Simulation summary

Bi2Sb2Te3Se3 (space group R3m) was studied in hybrid DFT (HSE06), where its theoretical lowest direct bandgap equals 0.54 eV. Within HSEsol, Ba3GeTeS4 (space group Pnma) is found to have a theoretical lowest direct bandgap of 2.93 eV and a volumetric mass density of 4.71 g/cm^3. Measurements on Ba3GeTeS4 (Pnma) find a band gap of 2.5 eV (orthorhombic).